According to DFT (r2SCAN), In$_2$LaSn$_2$ (space group Cmcm) has a closest In–In contact distance of 3.22 Å, a nearest-neighbour bond length d(La–Sn) of 3.29 Å and a closest Sn–Sn contact distance of 3.29 Å.